Eu3Hg2 [P4/mbm]
functional: r²SCAN
total magnetic moment per atom: 4.60 μ_B/atom

Dy2Pd2Pb [P4/mbm]
functional: GGA-PBE
remark: 4f moments left out
total magnetic moment per atom: 0.00 μ_B/atom

Eu(HF2)F [P4/nmm]
functional: r²SCAN
remark: the magnetic order is undecided
total magnetic moment per atom: 1.40 μ_B/atom

TaNiP [Pnma]
functional: GGA-PBE
total magnetic moment per atom: 0.00 μ_B/atom

VReTcP [I-4]
functional: r²SCAN
total magnetic moment per atom: 0.00 μ_B/atom

K2Fe(SO4)F2 [P2_1/m]
functional: r2SCAN+U
total magnetic moment per atom: 0.00 μ_B/atom

ZnBe2Pd2S5 [I-4m2]
functional: r²SCAN
total magnetic moment per atom: 0.00 μ_B/atom

HT-CuCN [R3m]
functional: r²SCAN
total magnetic moment per atom: 0.00 μ_B/atom

CeMn3Rh4O12 [Im-3]
functional: r2SCAN+U
total magnetic moment per atom: 0.25 μ_B/atom

LiMn2Ti3O8 [R3m]
functional: r²SCAN
total magnetic moment per atom: 0.00 μ_B/atom

FePdOCl3 [P2_1/m]
functional: HSE
total magnetic moment per atom: 0.00 μ_B/atom

RbAuO(O2) [C2/c]
functional: r²SCAN
total magnetic moment per atom: 0.00 μ_B/atom